{"compound": "In2VAsO8", "space_group": "I-4", "method": "TASK", "optical absorption threshold at 10 per micron [eV]": 3.732, "reflectance at 589 nm [%]": 13.68, "refractive index n (λ = 589 nm)": 2.174, "Im(ñ) at 589 nm": 0.000, "refractive index n (λ = 193 nm)": 2.196, "Im(ñ) at 193 nm": 0.844}
{"compound": "Ca2SnGeO6", "space_group": "I4/m", "system": "using the Ca2TiGeO6 cell parameters", "method": "TASK", "optical absorption threshold at 10 per micron [eV]": 5.981, "reflectance at 589 nm [%]": 8.468, "refractive index n (λ = 589 nm)": 1.821, "Im(ñ) at 589 nm": 0.000, "refractive index n (λ = 193 nm)": 2.068, "Im(ñ) at 193 nm": 0.190}
{"compound": "Mg2MoO5", "space_group": "Cmcm", "method": "RS-DDH", "optical absorption threshold at 10 per micron [eV]": 4.527, "reflectance at 589 nm [%]": 13.16, "refractive index n (λ = 589 nm)": 2.139, "Im(ñ) at 589 nm": 0.000, "refractive index n (λ = 193 nm)": 1.438, "Im(ñ) at 193 nm": 1.505}
{"compound": "Sr2SI2", "space_group": "P-3m1", "method": "DD-r²SCANH", "optical absorption threshold at 10 per micron [eV]": 5.451, "reflectance at 589 nm [%]": 9.832, "refractive index n (λ = 589 nm)": 1.914, "Im(ñ) at 589 nm": 0.000, "refractive index n (λ = 193 nm)": 2.297, "Im(ñ) at 193 nm": 0.547}
{"compound": "RbAgSiCl6", "space_group": "P312", "method": "WC", "optical absorption threshold at 10 per micron [eV]": 4.869, "reflectance at 589 nm [%]": 8.805, "refractive index n (λ = 589 nm)": 1.844, "Im(ñ) at 589 nm": 0.000, "refractive index n (λ = 193 nm)": 2.324, "Im(ñ) at 193 nm": 0.372}
{"compound": "As4SnS8", "space_group": "F-43m", "system": "at a pressure of 4.5 GPa", "method": "r²SCAN", "optical absorption threshold at 10 per micron [eV]": 1.831, "reflectance at 589 nm [%]": 37.50, "refractive index n (λ = 589 nm)": 3.988, "Im(ñ) at 589 nm": 0.802, "refractive index n (λ = 193 nm)": 1.535, "Im(ñ) at 193 nm": 2.382}
{"compound": "Pb2SnHf3O9", "space_group": "Cmmm", "system": "using the Pb2SnTi3O9 cell parameters", "method": "evGW@r²SCAN", "optical absorption threshold at 10 per micron [eV]": 3.838, "reflectance at 589 nm [%]": 19.59, "refractive index n (λ = 589 nm)": 2.588, "Im(ñ) at 589 nm": 0.000, "refractive index n (λ = 193 nm)": 2.526, "Im(ñ) at 193 nm": 1.434}
{"compound": "Lu2Pt2O7", "space_group": "Fd-3m", "method": "revPBE0", "optical absorption threshold at 10 per micron [eV]": 5.212, "reflectance at 589 nm [%]": 16.14, "refractive index n (λ = 589 nm)": 2.343, "Im(ñ) at 589 nm": 0.000, "refractive index n (λ = 193 nm)": 2.714, "Im(ñ) at 193 nm": 1.677}
{"compound": "MgAl2SnO6", "space_group": "P-3m1", "system": "at a pressure of 6 GPa", "method": "r²SCAN+D3(BJ)", "optical absorption threshold at 10 per micron [eV]": 5.592, "reflectance at 589 nm [%]": 9.093, "refractive index n (λ = 589 nm)": 1.854, "Im(ñ) at 589 nm": 0.109, "refractive index n (λ = 193 nm)": 2.002, "Im(ñ) at 193 nm": 0.308}
{"compound": "Ca3NiMnO6", "space_group": "R-3c", "method": "GGA-PBEsol", "remark": "not the ground state; doubtful: two programs disagree under PBEsol", "optical absorption threshold at 10 per micron [eV]": 2.814, "reflectance at 589 nm [%]": 19.19, "refractive index n (λ = 589 nm)": 2.552}
{"compound": "Ba2GeS3", "space_group": "C2/c", "system": "using the Sr2GeS3 cell parameters", "method": "HSE", "optical absorption threshold at 10 per micron [eV]": 3.090, "reflectance at 589 nm [%]": 21.91, "refractive index n (λ = 589 nm)": 2.760, "Im(ñ) at 589 nm": 0.000, "refractive index n (λ = 193 nm)": 1.581, "Im(ñ) at 193 nm": 1.702}
{"compound": "lead metastannate (PbSnO3)", "space_group": "P4/mbm", "method": "GGA-PBEsol", "optical absorption threshold at 10 per micron [eV]": 2.796, "reflectance at 589 nm [%]": 22.34, "refractive index n (λ = 589 nm)": 2.793, "Im(ñ) at 589 nm": 0.000, "refractive index n (λ = 193 nm)": 2.261, "Im(ñ) at 193 nm": 1.712}
{"compound": "AgGaSO", "space_group": "P1", "system": "P1 order with 60% unlike pairs", "method": "evGW@r²SCAN", "remark": "doubtful: a label or description may not fit the structure that was computed", "optical absorption threshold at 10 per micron [eV]": 3.948, "reflectance at 589 nm [%]": 15.98, "refractive index n (λ = 589 nm)": 2.332, "Im(ñ) at 589 nm": 0.000, "refractive index n (λ = 193 nm)": 2.482, "Im(ñ) at 193 nm": 1.046}
{"compound": "krypton (Kr)", "space_group": "Fm-3m", "system": "at a pressure of 8 GPa", "method": "HISS", "optical absorption threshold at 10 per micron [eV]": 10.68, "reflectance at 589 nm [%]": 5.661, "refractive index n (λ = 589 nm)": 1.624, "Im(ñ) at 589 nm": 0.000, "refractive index n (λ = 193 nm)": 1.734, "Im(ñ) at 193 nm": 0.000, "expt.": "Kr (solid, Fm-3m) at ambient pressure: refractive index = 1.346 (at 546.1 nm, solid at the triple point)"}
{"compound": "Mg2Hg2Se3S", "space_group": "Pm", "method": "Hartree-Fock", "optical absorption threshold at 10 per micron [eV]": 7.811, "reflectance at 589 nm [%]": 9.182, "refractive index n (λ = 589 nm)": 1.869, "Im(ñ) at 589 nm": 0.000, "refractive index n (λ = 193 nm)": 2.126, "Im(ñ) at 193 nm": 0.000}
{"compound": "HfSn4S4Se6", "space_group": "P3m1", "method": "r²SCAN+D3(BJ)", "optical absorption threshold at 10 per micron [eV]": 2.161, "reflectance at 589 nm [%]": 32.08, "refractive index n (λ = 589 nm)": 3.562, "Im(ñ) at 589 nm": 0.408, "refractive index n (λ = 193 nm)": 2.223, "Im(ñ) at 193 nm": 2.575}
{"compound": "cubic BTO", "method": "r²SCAN", "optical absorption threshold at 10 per micron [eV]": 2.881, "reflectance at 589 nm [%]": 21.15, "refractive index n (λ = 589 nm)": 2.703, "Im(ñ) at 589 nm": 0.002, "refractive index n (λ = 193 nm)": 1.913, "Im(ñ) at 193 nm": 0.661, "expt.": "refractive index = 2.4 (cubic, single crystal, approximate, above Curie point, interferometry)"}
{"compound": "ScAl3P4S12Se4", "space_group": "P1", "method": "r²SCAN", "optical absorption threshold at 10 per micron [eV]": 3.222, "reflectance at 589 nm [%]": 20.20, "refractive index n (λ = 589 nm)": 2.633, "Im(ñ) at 589 nm": 0.002, "refractive index n (λ = 193 nm)": 2.070, "Im(ñ) at 193 nm": 1.430}
{"compound": "gold trichloride (AuCl3)", "space_group": "P2_1/c", "system": "(001) plane strained biaxially by +1.5%", "method": "HSE06+D3(BJ)", "optical absorption threshold at 10 per micron [eV]": 2.825, "reflectance at 589 nm [%]": 16.36, "refractive index n (λ = 589 nm)": 2.358, "Im(ñ) at 589 nm": 0.000, "refractive index n (λ = 193 nm)": 0.920, "Im(ñ) at 193 nm": 0.196}
{"compound": "cubic PTO", "method": "GGA-PBEsol", "optical absorption threshold at 10 per micron [eV]": 2.629, "reflectance at 589 nm [%]": 29.72, "refractive index n (λ = 589 nm)": 3.397, "Im(ñ) at 589 nm": 0.026, "refractive index n (λ = 193 nm)": 2.508, "Im(ñ) at 193 nm": 2.243, "expt.": "PbTiO3 (tetragonal, P4mm): refractive index = 2.75 (at 589 nm)"}
{"compound": "MnBeZn2S4", "space_group": "I-42m", "system": "using the MgBeZn2S4 cell parameters", "method": "GGA-PBEsol", "optical absorption threshold at 10 per micron [eV]": 3.137, "reflectance at 589 nm [%]": 22.55, "refractive index n (λ = 589 nm)": 2.808, "Im(ñ) at 589 nm": 0.040, "refractive index n (λ = 193 nm)": 2.548, "Im(ñ) at 193 nm": 1.773}
{"compound": "cyclohexasulfur (sulphur)", "method": "HSE06+D3", "optical absorption threshold at 10 per micron [eV]": 4.350, "reflectance at 589 nm [%]": 13.80, "refractive index n (λ = 589 nm)": 2.182, "Im(ñ) at 589 nm": 0.000, "refractive index n (λ = 193 nm)": 2.030, "Im(ñ) at 193 nm": 0.927, "expt.": "S (Fddd): refractive index = 2.038 (native sulphur)"}
{"compound": "CsKGe2Sb2", "space_group": "P3m1", "method": "r²SCAN", "optical absorption threshold at 10 per micron [eV]": 1.619, "reflectance at 589 nm [%]": 36.38, "refractive index n (λ = 589 nm)": 3.726, "Im(ñ) at 589 nm": 1.045, "refractive index n (λ = 193 nm)": 0.900, "Im(ñ) at 193 nm": 1.759}
{"compound": "BiSc3O6", "space_group": "R-3", "method": "GGA-PBEsol", "optical absorption threshold at 10 per micron [eV]": 3.852, "reflectance at 589 nm [%]": 17.84, "refractive index n (λ = 589 nm)": 2.463, "Im(ñ) at 589 nm": 0.000, "refractive index n (λ = 193 nm)": 2.147, "Im(ñ) at 193 nm": 1.609}